Simulation summary

DFT-HSE06 run on LiBC4N4 (P-43m), point defect Al_B, 1/4 substitution (remark: doubtful: it includes the strain energy of another functional's geometry) finished: substitution energy = 0.1 eV
DFT-r2SCAN run on MgHfAs2 (R3m) finished: lattice constant a = 3.840 Å, lattice constant c = 19.63 Å
HSEsol run on BiPO4(100) slab (Cmcm), film thickness 3.5 Å (remark: doubtful: it includes the strain energy of another functional's geometry) finished: surface energy = 0.4 J/m²
DFT-PBEsol run on TeSO4 (Cc), neutral Li interstitial, 24-atom cell (remark: doubtful: the result may have an error that comes from the set-up or the analysis) finished: largest spin moment on one atom = 0.210 μB
r²SCAN+D3(BJ) run on LaHI2 (Cmcm) finished: volume = 30 Å³ per atom
DFT-PBEsol run on CoVO4 (C2/m), Ti substituting for V, 1 in 6 (remark: doubtful: the moment doesn't fit the electron count, so bands are partly filled on this k-mesh) finished: computed widest gap near the Fermi level = 0.313 eV, computed gap between filled and empty levels = 0.000 eV
optB88-vdW run on Cd3Zn3Se5Te (P3m1), Ga substituting for Zn (site 2 of 3), 1 in 12 (remark: doubtful: the moment doesn't fit the electron count, so bands are partly filled on this k-mesh) finished: net spin moment of the cell = 0.553 μB, largest spin moment on one atom = 0.155 μB
DFT-PBEsol run on cotunnite-type MnF2 (Pnma) (remark: not the ground state) finished: computed widest gap near the Fermi level = 1.783 eV, computed gap between filled and empty levels = 1.783 eV [experimental value: MnF2 (phase not stated): band gap 9.9 eV (polymorph uncertain)]